crystal; system; method; single-atom (Einstein) wavenumber (stiffest axis, with all other atoms held) [cm-1]
2H-AlN; Si-for-Al substitution complexed with a Zn-for-Al substitution, charge 0, C1 symmetry, atom: the defect's Si, with 4 N as neighbours; RPBE at r2SCAN's lattice; 579